DFT results

With r2SCAN, we obtain for Ag4P2Sr (R-3m) an electronic density of states near the Fermi level (within about 0.2 eV) of 0.070 states/eV per atom.